Calculated properties

When Mo2S2SeTe (P3m1) (+2.4% equibiaxial strain in (0001)) is calculated with PBE+D3(BJ), the energy relative to the unstrained structure is 14.77 meV per atom and the average of the two in-plane principal stresses (tension taken as positive) is 4.913 GPa.

When K2TaNbS6 (Pmm2) is calculated with DFT-PBE, the ΔH_f is -0.99 eV/atom.